DFT results

formula	symmetry	functional	result	experiment
orthorhombic ScSbS₃	Pnma, no. 62	r²SCAN+rVV10	theoretical density 3.80 g cm⁻³; energy above the convex hull of competing phases 1 meV per atom; cohesive energy Ec 4.50 eV per atom	-
orthorhombic La₃P₂S	Immm, no. 71	r²SCAN+rVV10	theoretical density 5.27 g cm⁻³; energy above the convex hull of competing phases -7 meV per atom; cohesive energy Ec 5.90 eV per atom; electronic density of states at the Fermi level N(EF) 0.28 per eV per atom	-
orthorhombic MgGa₂SnN₄	Pmn2₁, no. 31	DFT-r2SCAN	theoretical density 5.59 g cm⁻³; energy above the convex hull of competing phases 21 meV per atom; cohesive energy Ec 4.28 eV per atom	-
RuSn2	I4/mcm	DFT-r2SCAN	theoretical density 9.58 g cm⁻³; energy above the convex hull of competing phases 68 meV per atom; cohesive energy Ec 4.37 eV per atom; electronic density of states at the Fermi level N(EF) 0.57 per eV per atom	-
InAlSeS2	Cmc21	DFT-r2SCAN	theoretical density 3.90 g cm⁻³; energy above the convex hull of competing phases 28 meV per atom; cohesive energy Ec 3.84 eV per atom	-
triclinic InI₇	P-1, no. 2	r²SCAN+rVV10	theoretical density 5.07 g cm⁻³; cohesive energy Ec 1.88 eV per atom	-
Nb₂SnC MAX phase	P6₃/mmc, no. 194	DFT-r2SCAN	theoretical density 8.26 g cm⁻³; energy above the convex hull of competing phases -34 meV per atom; cohesive energy Ec 6.40 eV per atom; electronic density of states at the Fermi level N(EF) 0.41 per eV per atom	density = 8.4 g/cm³
rhombohedral CdGaSbS	R3m, no. 160	r²SCAN+rVV10	theoretical density 5.21 g cm⁻³; energy above the convex hull of competing phases 14 meV per atom; cohesive energy Ec 3.04 eV per atom	-
Nb2ReB2	P4/mbm	DFT-r2SCAN	theoretical density 10.90 g cm⁻³; energy above the convex hull of competing phases -36 meV per atom; cohesive energy Ec 7.29 eV per atom; electronic density of states at the Fermi level N(EF) 0.31 per eV per atom	-
monoclinic CsPt₂Bi₂	C2/m, no. 12	r²SCAN+rVV10	theoretical density 10.34 g cm⁻³; energy above the convex hull of competing phases -14 meV per atom; cohesive energy Ec 3.99 eV per atom; electronic density of states at the Fermi level N(EF) 0.41 per eV per atom	-
trigonal Mg₃Se₂S	P-3m1, no. 164	DFT-r2SCAN	theoretical density 3.75 g cm⁻³; energy above the convex hull of competing phases 21 meV per atom; cohesive energy Ec 3.71 eV per atom	-
Ti3CdC2	P63/mmc	DFT-r2SCAN	theoretical density 5.81 g cm⁻³; energy above the convex hull of competing phases -8 meV per atom; cohesive energy Ec 5.84 eV per atom; electronic density of states at the Fermi level N(EF) 0.34 per eV per atom	-
orthorhombic Sr₅Zn₆	Cmmm, no. 65	DFT-r2SCAN	theoretical density 4.22 g cm⁻³; energy above the convex hull of competing phases 6 meV per atom; cohesive energy Ec 1.83 eV per atom; electronic density of states at the Fermi level N(EF) 0.84 per eV per atom	-
CaTe	F-43m	r²SCAN+rVV10	theoretical density 3.19 g cm⁻³; energy above the convex hull of competing phases 330 meV per atom; cohesive energy Ec 3.96 eV per atom	CaTe (B1, Fm-3m): density = 4.33 g/cm³; CaTe (Fm-3m): cohesive energy = 662 kJ/mol (heats of formation)
tetragonal MnSn₂	I4/mcm, no. 140	DFT-r2SCAN	theoretical density 7.68 g cm⁻³; energy above the convex hull of competing phases 49 meV per atom; cohesive energy Ec 3.23 eV per atom; electronic density of states at the Fermi level N(EF) 0.36 per eV per atom	-
orthorhombic MgSiN₂	Pna2₁, no. 33	DFT-r2SCAN	theoretical density 3.16 g cm⁻³; energy above the convex hull of competing phases -216 meV per atom; cohesive energy Ec 5.36 eV per atom	density = 3.12 g/cm³ (X-ray density, X-ray powder diffraction)
hexagonal Sc₅Sb₃	P6₃/mcm, no. 193	DFT-r2SCAN	theoretical density 5.35 g cm⁻³; energy above the convex hull of competing phases 10 meV per atom; cohesive energy Ec 4.42 eV per atom; electronic density of states at the Fermi level N(EF) 0.61 per eV per atom	-
cubic In₄SbS₈	F-43m, no. 216	r²SCAN+rVV10	theoretical density 4.45 g cm⁻³; energy above the convex hull of competing phases 116 meV per atom; cohesive energy Ec 3.47 eV per atom; electronic density of states at the Fermi level N(EF) 0.12 per eV per atom	-
tetragonal Pt₂CuBe	P4/mmm, no. 123	DFT-r2SCAN	theoretical density 15.50 g cm⁻³; energy above the convex hull of competing phases 0 meV per atom; cohesive energy Ec 5.26 eV per atom; electronic density of states at the Fermi level N(EF) 0.32 per eV per atom	-
monoclinic Sc₆As₅Se	C2/m, no. 12	DFT-r2SCAN	theoretical density 4.89 g cm⁻³; energy above the convex hull of competing phases -4 meV per atom; cohesive energy Ec 5.09 eV per atom; electronic density of states at the Fermi level N(EF) 0.19 per eV per atom	-
orthorhombic CaSc₄O₆	Cmcm, no. 63	DFT-r2SCAN	theoretical density 4.12 g cm⁻³; energy above the convex hull of competing phases 50 meV per atom; cohesive energy Ec 6.66 eV per atom; electronic density of states at the Fermi level N(EF) 0.32 per eV per atom	-
BaPbCl2F2	P4/nmm	r²SCAN+rVV10	theoretical density 5.85 g cm⁻³; energy above the convex hull of competing phases 13 meV per atom; cohesive energy Ec 4.51 eV per atom	-
tetragonal Ag₂MgSiSe₄	I-4, no. 82	r²SCAN+rVV10	theoretical density 4.90 g cm⁻³; energy above the convex hull of competing phases 33 meV per atom; cohesive energy Ec 3.57 eV per atom	-
MgSbF5	C2/c	DFT-r2SCAN	theoretical density 4.02 g cm⁻³; energy above the convex hull of competing phases 70 meV per atom; cohesive energy Ec 4.23 eV per atom	-
monoclinic Na₃GaF₆	P2₁/c, no. 14	DFT-r2SCAN	theoretical density 3.48 g cm⁻³; energy above the convex hull of competing phases -39 meV per atom; cohesive energy Ec 4.16 eV per atom	-
tetragonal Nb₂CuSi₂	P4/mbm, no. 127	DFT-r2SCAN	theoretical density 6.89 g cm⁻³; energy above the convex hull of competing phases 176 meV per atom; cohesive energy Ec 5.62 eV per atom; electronic density of states at the Fermi level N(EF) 0.73 per eV per atom	-
α-AlF₃	R-3c, no. 167	DFT-r2SCAN	theoretical density 3.24 g cm⁻³; energy above the convex hull of competing phases -3833 meV per atom; cohesive energy Ec 5.43 eV per atom	density = 3.07 g/cm³ (288 to 298 K), cohesive energy = 5.35 eV per atom (heats of formation)
monoclinic Mg₂NiTa₂O₈	C2/c, no. 15	DFT-r2SCAN	theoretical density 7.00 g cm⁻³; energy above the convex hull of competing phases 30 meV per atom; cohesive energy Ec 6.36 eV per atom	-
tetragonal La₂SnSe	I4₁/amd, no. 141	DFT-r2SCAN	theoretical density 6.09 g cm⁻³; energy above the convex hull of competing phases 2 meV per atom; cohesive energy Ec 5.01 eV per atom; electronic density of states at the Fermi level N(EF) 0.20 per eV per atom	-
monoclinic Bi₅Ga₂O₁₂	C2/m, no. 12	DFT-r2SCAN	theoretical density 8.91 g cm⁻³; energy above the convex hull of competing phases 61 meV per atom; cohesive energy Ec 4.05 eV per atom; electronic density of states at the Fermi level N(EF) 0.33 per eV per atom	-
monoclinic SrGe₂O₅	C2/c, no. 15	DFT-r2SCAN	theoretical density 4.24 g cm⁻³; energy above the convex hull of competing phases 51 meV per atom; cohesive energy Ec 5.18 eV per atom	-
wurtz-kesterite Li₂ZnSnS₄	-	r²SCAN+rVV10	theoretical density 3.21 g cm⁻³; energy above the convex hull of competing phases -5 meV per atom; cohesive energy Ec 3.64 eV per atom	Li2ZnSnS4 (phase not stated): density = 3.173 g/cm³ (calculated from X-ray cell)